DFT results

1. tetragonal Nb2Ir2GaBi (I-42d, No. 122): r2SCAN field gradient Vzz (Ir) -16.9 ×10²¹ V/m², field gradient's asymmetry (Ir) 0.77
2. Mg4IrGe (C2/c): r2SCAN field gradient Vzz (Ir) -45.4 ×10²¹ V/m², field gradient's asymmetry (Ir) 0.09, quadrupole coupling size (Ir) 896 MHz, highest NQR line (Ir) 448 MHz
3. monoclinic Ba3Ca2Si2N6 (C2/c, No. 15), Cr_{Ca} defect, at the defect's most favorable μ limit: r2SCAN with HSE06 band edges (remark: further charges may be stable) formation energy with Fermi level at valence band top (charge +4) -0.43 eV
4. tetragonal CrAgAu6 (P4/mmm, No. 123): r2SCAN with spin–orbit coupling orbital moments (spins along c, Cr) -0.028 μB, orbital moments (spins along a, Cr) -0.029 μB
5. tetragonal Eu2ZnO2BrCl (I4mm, No. 107): r2SCAN+U Curie Weiss temperature 16 K
6. cubic Sr2MgIrO6 (Fm-3m, No. 225): r2SCAN with spin–orbit coupling orbital moments (spins along c, Ir) -0.029 μB, orbital moments (spins along c, O) 0.011 μB, orbital moments (spins along a, Ir) -0.023 μB, orbital moments (spins along a, O) 0.010 μB
7. rhombohedral Li3Pt3O8 (R-3m, No. 166): r2SCAN volume 11 Å³/atom
8. hexagonal Ba3Ca2Sb3 (P63/mcm, No. 193): r2SCAN+rVV10 volume 37 Å³/atom
9. MnSnBr4 (C2/m): r2SCAN with spin–orbit coupling orbital moments (spins along b, Mn) 0.014 μB, orbital moments (spins along [0.48 0 1], Mn) 0.015 μB
10. 51R-silicon carbide, free carriers (electrons): HSE06 with spin–orbit coupling Seebeck coefficient at 300 K (doping 1e+18 per cm³) -458 μV/K, Seebeck coefficient at 300 K (doping 1e+19 per cm³) -260 μV/K, Seebeck coefficient at 300 K (doping 1e+20 per cm³) -75 μV/K, Seebeck coefficient at 300 K (doping 1e+21 per cm³) -40 μV/K
11. RbMnH2Cl8 (P-1): r2SCAN+U+rVV10 shifted to the HSE06 gap calculated onset above band gap 0.04 eV, onset of direct absorption at 10 per μm 1.69 eV, direct absorption at 589 nm 11 per μm, efficiency of an ideal solar cell 0.5 μm thick by direct absorption 31.9 %
12. Th3SnN3 (C2/m): r2SCAN energy above hull 0.0 meV/atom, cohesive energy 6.69 eV/atom, states at Fermi level 0.14 per eV per atom, unenhanced Sommerfeld coefficient 2.31 mJ/(mol K²), density 9.25 g/cm³, formation energy with spin-orbit coupling -1.635 eV/atom
13. OsBr4 (Pbca), 189Os Mössbauer spectrum: r2SCAN+rVV10 quadrupole coupling (Os) 18.60 mm/s, field gradient Vzz (Os) 26.1 ×10²¹ V/m², field gradient's asymmetry (Os) 0.44
14. rhombohedral NiAu2Sn4 (R-3m, No. 166): r2SCAN quadrupole coupling size (Au) 107 MHz, highest NQR line (Au) 53.4 MHz
15. monoclinic Fe4Co (C2/m, No. 12): r2SCAN with spin–orbit coupling orbital moments (spins along [302], Co) 0.076 μB
16. tetragonal Sc4Co3Au (P4/mmm, No. 123): r2SCAN with spin–orbit coupling magnetic anisotropy constant -0.061 MJ/m³, magnetic anisotropy energy -0.017 meV per magnetic atom